Crystal & Space group & Functional & Remark & Mixing enthalpy with respect to Fd3̄m Mg₂GeO₄ and Fd3̄m Zn₂GeO₄ [meV per atom] \\
\hline
rhombohedral Mg₃ZnGe₂O₈ & R3̄m, no. 166 & GAM & doubtful: it includes the strain energy of another functional's geometry & -1.827 \\